Calculated properties

crystal  symmetry  system  theory  remark  Einstein frequency along the stiffest axis (all other atoms fixed) [1/cm]  second-highest vibrational wavenumber from the single-atom partial Hessian (all other atoms frozen) [1/cm]  single-atom vibrational frequency in the softest direction with all other atoms frozen [1/cm]
alpha-quartz silica  P3$_{2}$21, No. 154  C–O defect pair (C$_\text{Si}$–O$_\text{i}$), charge 0, C1 symmetry, atom: the defect's C, with 4 O as neighbours  r²SCAN  -  1014  964  942
4H-SiC  P63mc  Mg on Si's site next to interstitial C, 4H polytype, charge 0, C1 symmetry, atom: the defect's C, with 1 C, 2 Si and 1 Mg as neighbours  r²SCAN  the structure may be metastable in r2SCAN  1377  661  423
diamond cubic Si  Fd-3m  Pd on Si's site next to interstitial H, charge 0, C1 symmetry, atom: the defect's H, with 1 Pd and 1 Si as neighbours  r²SCAN  -  1658  996  354